| Compound | Symmetry | Case | Functional | Result |
|---|---|---|---|---|
| GeC | P2/m | sheet, 2 layers | HISS | calculated smallest direct gap 1.777 eV |
| monoclinic Au3Sn2Sb2 | C2/m, No. 12 | (110) facet, thickness t = 12.1 Å | DFT-HSE06 | calculated band gap 0.00 eV |
| trigonal NiAgCu4 | P-3m1, No. 164 | (10-10) facet, thickness t = 6.7 Å | DFT-r2SCAN | work function 4.50 eV |
| tetragonal Ir3Si | I4/mcm, No. 140 | - | DFT-HSE06 | calculated band gap 0.00 eV |